Relaxed structures from a DFT study of these cases, among others:
- a bilayer of PtSSe (S-Pt-Se from the bottom) on PtSSe (Se-Pt-S from the bottom) in AcB CbA stacking; sites lettered from the bottom, anions in capitals
- a bilayer of PtSSe (S-Pt-Se from the bottom) on PtSSe (Se-Pt-S from the bottom) in AcB AcB stacking; sites lettered from the bottom, anions in capitals
- a bilayer of PtSSe (S-Pt-Se from the bottom) on PtSSe (Se-Pt-S from the bottom) midway between AcB CbA and AcB AcB stacking; sites lettered from the bottom, anions in capitals
- a bilayer of PtSSe (S-Pt-Se from the bottom) on PtSSe (Se-Pt-S from the bottom) in AcB BaC stacking; sites lettered from the bottom, anions in capitals
- a bilayer of PtSSe (S-Pt-Se from the bottom) on PtSSe (Se-Pt-S from the bottom) sliding from AcB CbA to AcB AcB stacking; sites lettered from the bottom, anions in capitals
- a bilayer of PtSSe (S-Pt-Se from the bottom) on PtSSe (Se-Pt-S from the bottom) with its upper layer shifted 1/6 of the cell's long diagonal from AcB BaC stacking; sites lettered from the bottom, anions in capitals
- a bilayer of PtSSe (S-Pt-Se from the bottom) on PtSSe (Se-Pt-S from the bottom) with its upper layer shifted 5/12 of the cell's long diagonal from AcB BaC stacking; sites lettered from the bottom, anions in capitals
- a bilayer of PtSSe (S-Pt-Se from the bottom) on PtSSe (Se-Pt-S from the bottom) with its upper layer shifted 7/12 of the cell's long diagonal from AcB BaC stacking; sites lettered from the bottom, anions in capitals

They can include metastable forms, forms that only their symmetry keeps from distorting, and reference structures, such as a clean host or a free molecule. Many lattices were held, and may come from another functional.

A free-standing sheet (2 Pt, 2 S and 2 Se atoms), relaxed in r2SCAN+rVV10:
6
Lattice="3.1233 -1.8033 0 3.1233 1.8033 0 0 0 23" pbc="T T F"
Se 4.164 0 7.078
Pt 2.082 0 8.43
S 0 0 9.656
S 0 0 13.344
Pt 4.164 0 14.57
Se 2.082 0 15.922

A free-standing sheet (2 Pt, 2 S and 2 Se atoms), relaxed in r2SCAN+rVV10 with the layers' lateral shift held:
6
Lattice="3.1233 -1.8033 0 3.1233 1.8033 0 0 0 23" pbc="T T F"
Se 4.166 0 7.236
Pt 2.084 0 8.589
S 6.243 0 9.814
S 1.044 0 13.186
Pt 5.204 0 14.411
Se 3.122 0 15.764

A free-standing sheet (2 Pt, 2 S and 2 Se atoms), relaxed in r2SCAN+rVV10:
6
Lattice="3.1233 -1.8033 0 3.1233 1.8033 0 0 0 23" pbc="T T F"
Se 4.164 0 7.416
Pt 2.082 0 8.771
S 0 0 9.995
S 2.082 0 13.005
Pt 0 0 14.229
Se 4.164 0 15.584

A free-standing sheet (2 Pt, 2 S and 2 Se atoms), relaxed in r2SCAN+rVV10 with the layers' lateral shift held:
6
Lattice="3.1233 -1.8033 0 3.1233 1.8033 0 0 0 23" pbc="T T F"
Se 4.164 0 7.405
Pt 2.083 0 8.759
S 0 0 9.983
S 2.603 0 13.017
Pt 0.52 0 14.241
Se 4.685 0 15.595

A free-standing sheet (2 Pt, 2 S and 2 Se atoms), relaxed in r2SCAN+rVV10 with the layers' lateral shift held:
6
Lattice="3.1233 -1.8033 0 3.1233 1.8033 0 0 0 23" pbc="T T F"
Se 4.165 0 7.422
Pt 2.084 0 8.777
S 6.244 0 9.999
S 3.126 0 13.001
Pt 1.039 0 14.223
Se 5.205 0 15.578

A free-standing sheet (2 Pt, 2 S and 2 Se atoms), relaxed in r2SCAN+rVV10 with the layers' lateral shift held:
6
Lattice="3.1233 -1.8033 0 3.1233 1.8033 0 0 0 23" pbc="T T F"
Se 4.166 0 7.526
Pt 2.086 0 8.884
S 6.241 0 10.102
S 3.649 0 12.898
Pt 1.558 0 14.116
Se 5.724 0 15.474

A free-standing sheet (2 Pt, 2 S and 2 Se atoms), relaxed in r2SCAN+rVV10:
6
Lattice="3.1233 -1.8033 0 3.1233 1.8033 0 0 0 23" pbc="T T F"
Se 4.164 0 7.641
Pt 2.082 0 9.001
S 0 0 10.215
S 4.164 0 12.785
Pt 2.082 0 13.999
Se 0 0 15.359

A free-standing sheet (2 Pt, 2 S and 2 Se atoms), relaxed in r2SCAN+rVV10 with the layers' lateral shift held:
6
Lattice="3.1233 -1.8033 0 3.1233 1.8033 0 0 0 23" pbc="T T F"
Se 4.163 0 7.26
Pt 2.079 0 8.613
S 0.005 0 9.837
S 5.201 0 13.163
Pt 3.126 0 14.387
Se 1.043 0 15.74

A free-standing sheet (1 Pt, 1 S and 1 Se atoms), relaxed in r2SCAN+rVV10:
3
Lattice="3.1233 -1.8033 0 3.1233 1.8033 0 0 0 23" pbc="T T F"
S 0 0 10.211
Pt 2.082 0 11.437
Se 4.164 0 12.789

A free-standing sheet (2 Pt, 2 S and 2 Se atoms), relaxed in rev-vdW-DF2:
6
Lattice="3.1418 -1.8139 0 3.1418 1.8139 0 0 0 23" pbc="T T F"
Se 4.189 0 7.127
Pt 2.095 0 8.487
S 0 0 9.714
S 0 0 13.286
Pt 4.189 0 14.513
Se 2.095 0 15.873

A free-standing sheet (2 Pt, 2 S and 2 Se atoms), relaxed in rev-vdW-DF2 with the layers' lateral shift held:
6
Lattice="3.1418 -1.8139 0 3.1418 1.8139 0 0 0 23" pbc="T T F"
Se 4.19 0 7.279
Pt 2.097 0 8.64
S 6.281 0 9.865
S 1.05 0 13.135
Pt 5.234 0 14.36
Se 3.141 0 15.721

A free-standing sheet (2 Pt, 2 S and 2 Se atoms), relaxed in rev-vdW-DF2:
6
Lattice="3.1418 -1.8139 0 3.1418 1.8139 0 0 0 23" pbc="T T F"
Se 4.189 0 7.441
Pt 2.095 0 8.804
S 0 0 10.029
S 2.095 0 12.971
Pt 0 0 14.196
Se 4.189 0 15.559

A free-standing sheet (2 Pt, 2 S and 2 Se atoms), relaxed in rev-vdW-DF2 with the layers' lateral shift held:
6
Lattice="3.1418 -1.8139 0 3.1418 1.8139 0 0 0 23" pbc="T T F"
Se 4.189 0 7.435
Pt 2.095 0 8.798
S 6.283 0 10.022
S 2.619 0 12.978
Pt 0.523 0 14.202
Se 4.713 0 15.565

A free-standing sheet (2 Pt, 2 S and 2 Se atoms), relaxed in rev-vdW-DF2 with the layers' lateral shift held:
6
Lattice="3.1418 -1.8139 0 3.1418 1.8139 0 0 0 23" pbc="T T F"
Se 4.19 0 7.473
Pt 2.097 0 8.837
S 6.28 0 10.059
S 3.146 0 12.941
Pt 1.045 0 14.163
Se 5.235 0 15.527

A free-standing sheet (2 Pt, 2 S and 2 Se atoms), relaxed in rev-vdW-DF2 with the layers' lateral shift held:
6
Lattice="3.1418 -1.8139 0 3.1418 1.8139 0 0 0 23" pbc="T T F"
Se 4.192 0 7.62
Pt 2.099 0 8.989
S 6.276 0 10.205
S 3.673 0 12.795
Pt 1.566 0 14.011
Se 5.757 0 15.38

A free-standing sheet (2 Pt, 2 S and 2 Se atoms), relaxed in rev-vdW-DF2:
6
Lattice="3.1418 -1.8139 0 3.1418 1.8139 0 0 0 23" pbc="T T F"
Se 4.189 0 7.741
Pt 2.095 0 9.113
S 0 0 10.326
S 4.189 0 12.674
Pt 2.095 0 13.887
Se 0 0 15.259

A free-standing sheet (2 Pt, 2 S and 2 Se atoms), relaxed in rev-vdW-DF2 with the layers' lateral shift held:
6
Lattice="3.1418 -1.8139 0 3.1418 1.8139 0 0 0 23" pbc="T T F"
Se 4.187 0 7.311
Pt 2.091 0 8.673
S 0.006 0 9.897
S 5.231 0 13.103
Pt 3.146 0 14.327
Se 1.049 0 15.689

A free-standing sheet (2 Pt, 2 S and 2 Se atoms), relaxed in optB86b-vdW:
6
Lattice="3.1393 -1.8125 0 3.1393 1.8125 0 0 0 23" pbc="T T F"
Se 4.186 0 7.128
Pt 2.093 0 8.488
S 0 0 9.715
S 0 0 13.285
Pt 4.186 0 14.512
Se 2.093 0 15.872

A free-standing sheet (2 Pt, 2 S and 2 Se atoms), relaxed in optB86b-vdW with the layers' lateral shift held:
6
Lattice="3.1393 -1.8125 0 3.1393 1.8125 0 0 0 23" pbc="T T F"
Se 4.187 0 7.275
Pt 2.095 0 8.637
S 6.275 0 9.863
S 1.05 0 13.137
Pt 5.23 0 14.363
Se 3.138 0 15.725

A free-standing sheet (2 Pt, 2 S and 2 Se atoms), relaxed in optB86b-vdW:
6
Lattice="3.1393 -1.8125 0 3.1393 1.8125 0 0 0 23" pbc="T T F"
Se 4.186 0 7.437
Pt 2.093 0 8.8
S 0 0 10.026
S 2.093 0 12.974
Pt 0 0 14.2
Se 4.186 0 15.563

A free-standing sheet (2 Pt, 2 S and 2 Se atoms), relaxed in optB86b-vdW with the layers' lateral shift held:
6
Lattice="3.1393 -1.8125 0 3.1393 1.8125 0 0 0 23" pbc="T T F"
Se 4.186 0 7.43
Pt 2.093 0 8.794
S 6.278 0 10.019
S 2.617 0 12.981
Pt 0.523 0 14.206
Se 4.709 0 15.57

A free-standing sheet (2 Pt, 2 S and 2 Se atoms), relaxed in optB86b-vdW with the layers' lateral shift held:
6
Lattice="3.1393 -1.8125 0 3.1393 1.8125 0 0 0 23" pbc="T T F"
Se 4.187 0 7.465
Pt 2.095 0 8.83
S 6.275 0 10.053
S 3.143 0 12.947
Pt 1.044 0 14.17
Se 5.231 0 15.535

A free-standing sheet (2 Pt, 2 S and 2 Se atoms), relaxed in optB86b-vdW with the layers' lateral shift held:
6
Lattice="3.1393 -1.8125 0 3.1393 1.8125 0 0 0 23" pbc="T T F"
Se 4.188 0 7.609
Pt 2.098 0 8.978
S 6.271 0 10.196
S 3.67 0 12.804
Pt 1.565 0 14.022
Se 5.753 0 15.391

A free-standing sheet (2 Pt, 2 S and 2 Se atoms), relaxed in optB86b-vdW:
6
Lattice="3.1393 -1.8125 0 3.1393 1.8125 0 0 0 23" pbc="T T F"
Se 4.186 0 7.732
Pt 2.093 0 9.105
S 0 0 10.318
S 4.186 0 12.682
Pt 2.093 0 13.895
Se 0 0 15.268

A free-standing sheet (2 Pt, 2 S and 2 Se atoms), relaxed in optB86b-vdW with the layers' lateral shift held:
6
Lattice="3.1393 -1.8125 0 3.1393 1.8125 0 0 0 23" pbc="T T F"
Se 4.184 0 7.305
Pt 2.089 0 8.668
S 0.005 0 9.892
S 5.227 0 13.108
Pt 3.143 0 14.332
Se 1.048 0 15.695

A free-standing sheet (1 Pt, 1 S and 1 Se atoms), relaxed in optB86b-vdW:
3
Lattice="3.1393 -1.8125 0 3.1393 1.8125 0 0 0 23" pbc="T T F"
S 0 0 10.207
Pt 2.093 0 11.433
Se 4.186 0 12.793

A free-standing sheet (2 Pt, 2 S and 2 Se atoms), relaxed in LDA:
6
Lattice="3.1145 -1.7982 0 3.1145 1.7982 0 0 0 23" pbc="T T F"
Se 4.153 0 7.215
Pt 2.076 0 8.543
S 0 0 9.734
S 0 0 13.266
Pt 4.153 0 14.457
Se 2.076 0 15.785

A free-standing sheet (2 Pt, 2 S and 2 Se atoms), relaxed in LDA with the layers' lateral shift held:
6
Lattice="3.1145 -1.7982 0 3.1145 1.7982 0 0 0 23" pbc="T T F"
Se 4.153 0 7.383
Pt 2.078 0 8.711
S 6.227 0 9.902
S 1.04 0 13.098
Pt 5.189 0 14.289
Se 3.114 0 15.617

A free-standing sheet (2 Pt, 2 S and 2 Se atoms), relaxed in LDA:
6
Lattice="3.1145 -1.7982 0 3.1145 1.7982 0 0 0 23" pbc="T T F"
Se 4.153 0 7.552
Pt 2.076 0 8.882
S 0 0 10.074
S 2.076 0 12.926
Pt 0 0 14.118
Se 4.153 0 15.448

A free-standing sheet (2 Pt, 2 S and 2 Se atoms), relaxed in LDA with the layers' lateral shift held:
6
Lattice="3.1145 -1.7982 0 3.1145 1.7982 0 0 0 23" pbc="T T F"
Se 4.153 0 7.55
Pt 2.077 0 8.88
S 6.228 0 10.072
S 2.597 0 12.928
Pt 0.518 0 14.12
Se 4.671 0 15.45

A free-standing sheet (2 Pt, 2 S and 2 Se atoms), relaxed in LDA with the layers' lateral shift held:
6
Lattice="3.1145 -1.7982 0 3.1145 1.7982 0 0 0 23" pbc="T T F"
Se 4.154 0 7.612
Pt 2.079 0 8.945
S 6.224 0 10.133
S 3.119 0 12.867
Pt 1.035 0 14.055
Se 5.189 0 15.388

A free-standing sheet (2 Pt, 2 S and 2 Se atoms), relaxed in LDA with the layers' lateral shift held:
6
Lattice="3.1145 -1.7982 0 3.1145 1.7982 0 0 0 23" pbc="T T F"
Se 4.156 0 7.809
Pt 2.083 0 9.148
S 6.219 0 10.332
S 3.644 0 12.668
Pt 1.551 0 13.852
Se 5.706 0 15.191

A free-standing sheet (2 Pt, 2 S and 2 Se atoms), relaxed in LDA:
6
Lattice="3.1145 -1.7982 0 3.1145 1.7982 0 0 0 23" pbc="T T F"
Se 4.153 0 7.92
Pt 2.076 0 9.262
S 0 0 10.443
S 4.153 0 12.557
Pt 2.076 0 13.738
Se 0 0 15.08

A free-standing sheet (2 Pt, 2 S and 2 Se atoms), relaxed in LDA with the layers' lateral shift held:
6
Lattice="3.1145 -1.7982 0 3.1145 1.7982 0 0 0 23" pbc="T T F"
Se 4.152 0 7.428
Pt 2.072 0 8.758
S 0.005 0 9.947
S 5.186 0 13.053
Pt 3.119 0 14.242
Se 1.039 0 15.572

A free-standing sheet (1 Pt, 1 S and 1 Se atoms), relaxed in LDA:
3
Lattice="3.1145 -1.7982 0 3.1145 1.7982 0 0 0 23" pbc="T T F"
S 0 0 10.242
Pt 2.076 0 11.432
Se 4.153 0 12.758

A free-standing sheet (2 Pt, 2 S and 2 Se atoms), relaxed in r2SCAN+rVV10 with the layers' lateral shift held:
6
Lattice="3.1233 -1.8033 0 3.1233 1.8033 0 0 0 23" pbc="T T F"
Se 4.165 -0.002 7.345
Pt 2.084 -0.003 8.699
S 3.122 -1.799 9.922
S 3.125 0.446 13.078
Pt 1.04 0.453 14.301
Se 5.205 0.453 15.655
